{"compound": "ZrHfO₄", "space_group": "Pc, no. 7", "system": "Y–Y defect pair (Y(Hf)–Y(Zr)), polar orthorhombic phase, Hf and Zr in alternate (001) planes, charge -1, spin 1/2, about C1 symmetry, nucleus: Zr with 7 O at 1.98 to 2.26 Å, 3.09 Å from the atom with the most spin", "method": "PBEsol on HSE06 geometries", "remark": "this charge is never the stable one; the isotropic part lacks core polarization", "⁹¹Zr dipolar hyperfine term T (A∥ = a_iso + 2T) [MHz]": -0.43}
{"compound": "the gas-phase abstraction Co(tmeda)Cl2 + NH2 → Co(CH3N(CH2)CH2CH2N(CH3)CH3)Cl2 + NH3", "system": "tmeda: tetramethylethylenediamine", "method": "ωB97M-V//ωB97X-D3(BJ)", "remark": "this method missed its lab check on activation energies", "activation enthalpy at 298 K relative to the separated reactants on the triplet surface [kJ mol⁻¹]": 59.6}
{"compound": "F–Si(100)(2×1) with one Si–F bond per dimer atom", "system": "C atom (in C2H5O; bonded to 3 H and C) of reacted Si(OEt)4 (split into C6H15FO3Si (with F from the slab, with no bond to the surface) and C2H5O (on Si)), coverage 0.85 per nm²", "method": "PBEsol ΔSCF on r2SCAN+rVV10 geometries", "remark": "not checked against measurements; other products may be lower", "C 1s binding energy shift vs. C bonded to 3 H and C in gas-phase TEOS [eV]": -0.41}
{"compound": "monoclinic HfO₂", "space_group": "P2₁/c, no. 14", "system": "F–Ti defect pair (F(O)–Ti(Hf)), on the O site with 3 Hf neighbours at a mean 2.08 Å, net spin 0 μB at charge +1 and 1 μB at charge 0, in a metastable form at charge 0", "method": "DD-r2SCAN", "remark": "such barriers missed their lab check, and real ones can be far lower", "classical electron-capture energy barrier from the crossing of the configuration-coordinate curves, initial charge +1 [eV]": 0.69, "Marcus barrier for conduction-band electron capture by the +1 charge state [eV]": 0.70}
{"compound": "4H-SiC", "system": "Mg–vacancy defect pair (Mg(Si)–V(Si)), on the quasi-cubic site of Si and the quasi-cubic site of Si, net spin 0 μB at charge 0 and 1 μB at charge -1, in a metastable form at charge -1", "method": "DD-r2SCAN", "remark": "the same atoms are lower as another defect; the spin is unsure; may be a broken-symmetry spin state; such values missed their lab check", "vertical photoluminescence energy for electron capture at charge 0 [eV]": 1.27, "vertical photoionization energy for electron emission from charge state -1 [eV]": 2.10, "Eem for hole capture at q = -1 (vertical, if radiative) [eV]": 1.40, "vertical hole photoionization energy of the defect in charge state 0 [eV]": 2.23}
{"compound": "a Ga dangling bond (backed by three N) with added F near the interface of Si3N4 on the polar faces of GaN", "system": "0.6 Å into the GaN from interface 1, the Ga face, (0001), of GaN against Si3N4", "method": "r²SCAN", "remark": "one site in one model; shallow levels aren't counted; a lower structure may be missing", "defect charge q stable over the whole GaN bandgap [e]": 0.00}
{"compound": "amorphous Ga-Zn oxide (Ga:Zn = 1:1)", "system": "O atom (bonded to 1 Ga and 3 Zn at 1.93 to 2.00 Å), defect-free, quenched sample 5", "method": "r²SCAN", "remark": "such values missed their lab check; a learned potential made the glass", "¹⁷O QCC (C_Q) [MHz]": 3.30, "electric field gradient asymmetry parameter": 0.58}
{"compound": "CaF2", "space_group": "Fm-3m", "system": "Na on Ca's site, net spin 2 μB at charge +1 and 1 μB at charge 0", "method": "DD-r2SCAN", "remark": "the carrier changes its orbital on the way; one vibration describes it poorly; from an extrapolated curve; such barriers missed their lab check, and real ones can be far lower", "Eb,p (classical, CC diagram, q = 0 before capture) [eV]": 0.00}
{"compound": "reaction Co(CO)₄* → Co(CO)₃* + CO* on the Co/Si termination of CoSi(100) precovered by H at 12.8 per nm²", "system": "1.17 nm² cell", "method": "rev-vdW-DF2", "remark": "this method missed its lab check on clean surfaces' barriers; further bonds break past the saddle", "transition-state energy referenced to the vapour-phase reactant [eV]": -1.13}
{"compound": "diamond-cubic Ge", "space_group": "Fd-3m", "system": "C on Ge's site next to a vacancy of Ge, in its lowest form at each charge", "method": "DD-r2SCAN", "minimum principal component of the elastic dipole tensor, charge state -2, Fermi level at the valence band maximum (positive for expansion) [eV]": -22.1, "middle eigenvalue of the elastic dipole tensor, charge state -2, EF at the valence band maximum (positive for lattice expansion) [eV]": -13.7, "highest principal component of the elastic dipole tensor, P_max (charge state -2, Fermi level at the valence band maximum, positive for expansion of the host) [eV]": -7.3}
{"compound": "monoclinic ZrO₂", "system": "substitutional Ir impurity at the Zr site (Ir(Zr)), charge +2, spin 3/2, about C1 symmetry, nucleus: Zr with 7 O at 2.03 to 2.42 Å, 3.4 Å from the atom with the most spin", "method": "DD-PBE0 on HSE06 geometries", "net unpaired spin inside the atomic Voronoi polyhedron [electrons]": 0.004}
{"compound": "an O vacancy near the interface of amorphous Al2O3 on monolayer WSe2", "system": "4.9 Å into the amorphous Al2O3 from interface 2, at a site bonded to 3 Al", "method": "TASK", "remark": "one site in one model; not converged with the cell's size; a lower structure may be missing; the same calculation in HSE06 missed its lab check", "trap level Et(+2/0) measured from EV of the WSe₂ monolayer [eV]": 1.15}
{"compound": "transition state of the gas-phase protolysis TaH3Cp2 + N2H4 → TaH2(NH2NH)Cp2 + H2", "system": "singlet path", "method": "ωB97X-D3(BJ)", "forming H–H bond length [Å]": 1.57, "Mayer bond index of the incipient H–H bond": 0.20}
{"compound": "amorphous In-Ga-O with In:Ga = 3:1", "system": "Ga atom (bonded to 5 O at 1.86 to 2.17 Å), defect-free, quenched sample 8", "method": "HSE06 on r2SCAN geometries", "remark": "such values missed their lab check; a learned potential made the glass", "⁷¹Ga quadrupolar coupling constant C_Q [MHz]": 18.5}
{"compound": "amorphous In-Zn-O with In:Zn = 1:2", "system": "In atom (bonded to 6 O; 3.78 Å from the defect) at interstitial H (charge -1; as a hydroxyl; nearest metals In at 2.4 Å, Zn at 2.5 Å, Zn at 2.5 Å, In at 2.6 Å and Zn at 3.4 Å)", "method": "r²SCAN", "remark": "such values missed their lab check, which had only other elements; a learned potential made the glass; it may ionize in a larger cell; metals trap two of the electrons, and in HSE06 such forms are almost never as stable as charge +1", "C_Q (e²qQ/h) of ¹¹⁵In [MHz]": 166, "electric field gradient asymmetry parameter": 0.51}
{"compound": "Nb solute at the (112̄1)[11̄00] symmetrical tilt grain boundary in hcp Ru", "system": "one solute atom per 0.84 nm²", "method": "RPBE", "remark": "only its sign in r2SCAN was checked against measurements", "Δ(2γ_int) per solute atom in the Rice-Wang model, solute at its most stable site on either fracture surface (negative = embrittling) [eV]": -0.26}